{"formula": "La2Ag2SiSn", "sg": "P3m1", "case": "neutral N interstitial, 24-atom cell, from the pure elements", "xc": "HSE06 hybrid DFT", "remark": "doubtful: it includes the strain energy of another functional's geometry", "formation energy [eV]": -0.66}
{"formula": "trigonal VMo₃Se₃Te₅", "sg": "P3m1", "case": "neutral vanadium on the Se site (site 1 of 3), 36-atom cell, from the pure elements", "xc": "SevenNet-0 (machine-learned potential)", "remark": "doubtful: it includes the strain energy of another functional's geometry", "formation energy [eV]": 3.23}